DFT results

With r²SCAN+rVV10//rev-vdW-DF2, we obtain for the surface reaction Si(CH3)(OC(CH3)(CHC(CH3)(O)))(ads) → SiOC(CH3)(CHC(CH3)(O))(ads) + CH3(ads) on Co(0001) (remark: the same calculation in rev-vdW-DF2 missed its lab check) an activation energy from the adsorbed reactant of 2.17 eV.
Calculations on a Ga atom (bonded to 4 O; 3.55 Å from the defect) at an O vacancy (charge +2; the missing O was bonded to 2 In and 1 Zn; nearest metals Zn at 2.0 Å, In at 2.1 Å, In at 2.3 Å, Zn at 2.7 Å and Zn at 3.1 Å) in amorphous InGaZnO4 with r²SCAN (remark: not checked against measurements; a learned potential made the glass; without the cell's charged background, about 0.2 eV higher per unit of positive charge; with the core hole its sign may differ) yield an initial-state contribution to the Ga 1s binding energy shift from the average over Ga atoms in the defect-free film of -0.11 eV and an initial-state contribution to the Ga 1s binding energy shift, referenced to the same atom with no defect present of -0.06 eV.